Computed values

At the DFT (PBEsol) level, Sc9Hf2Zr [Immm] (-0.75% uniaxial strain along [010]) shows a lowest Γ-point phonon frequency excluding acoustic modes (imaginary reported as negative) of 76.80 cm⁻¹. According to HSE06+D3, Hf2 S6 Sn1 [No. 164] (at 1 GPa) has a lowest Γ-point phonon frequency excluding acoustic modes (imaginary reported as negative) of 18.45 cm⁻¹. According to DFT (PBEsol), HfTi2AlB [P4/mmm] has a lowest Γ-point phonon frequency excluding acoustic modes (imaginary reported as negative) of 159.2 cm⁻¹. According to r2SCAN meta-GGA, Fe1 Ni1 Pt1 [No. 107] ((110) plane strained biaxially by +1.6%) has a lowest Γ-point phonon frequency excluding acoustic modes (imaginary reported as negative) of 113.3 cm⁻¹. At the N12 level, Cd1 Se2 Te2 Zn3 [No. 160] shows a lowest Γ-point phonon frequency excluding acoustic modes (imaginary reported as negative) of 27.24 cm⁻¹. According to DFT (PBEsol), ordered Mg₀.₇₅Zn₀.₂₅O [No. 47] ((001) plane strained biaxially by +1.2%) has a lowest Γ-point phonon frequency excluding acoustic modes (imaginary reported as negative) of 151.9 cm⁻¹, an average κ_L at 300 K of 15.45 W/m·K and an average lattice thermal conductivity of the isotopically pure crystal at 300 K of 15.87 W/m·K. At the SOGGA level, Ca2 Hg1 P2 [No. 139] shows a lowest Γ-point phonon frequency excluding acoustic modes (imaginary reported as negative) of 53.18 cm⁻¹. At the PET-OMat-S (machine-learned potential) level, VCo3S4 [P-43m] shows a lowest Γ-point phonon frequency excluding acoustic modes (imaginary reported as negative) of 102.5 cm⁻¹.